DFT results

| Crystal | Space group | Case | Functional | Result |
|---|---|---|---|---|
| chalcopyrite CdSnP2 | I-42d | - | PBEsol | hole mass (harmonic mean over directions) 0.088 m_e |
| ordered Ga0.5Al0.5BN2 | P3m1 | - | optB88-vdW | hole mass (harmonic mean over directions) 0.808 m_e |
| ordered Hg0.25Zn0.75Te0.75Se0.25 | Cm | - | PBEsol | hole mass (harmonic mean over directions) 0.125 m_e; energy of mixing from HgZn3Se4 and HgZn3Te4 in the Cm structure 12.53 meV/atom |
| GeP | C2/m | 2D sheet, 2 layers | PBE+D3(BJ) | hole mass (harmonic mean over directions) 0.421 m_e |